First-principles data

Calculations on Ga2Te3 (#109) (+1.5% biaxial strain parallel to (001), zero out-of-plane strain) with rev-vdW-DF2 yield a calculated energy band gap of 1.1 eV. Experiment gives unstrained Ga2Te3 (F-43m) a band gap of 1.1 eV (298 K).

With hybrid DFT (HSE06), we obtain for Sc2HfIr2 (#164) (ε = +2.25% along [11-20], all other strain components zero) a calculated energy band gap of 0.0 eV.

With DFT-PBEsol, we obtain for BeZn3SeTe3 (#25) a calculated energy band gap of 1.3 eV.

With hybrid DFT (HSE06), we obtain for Be2CuAlTe4 (#121) (pressure: 3 GPa) a calculated energy band gap of 2.3 eV.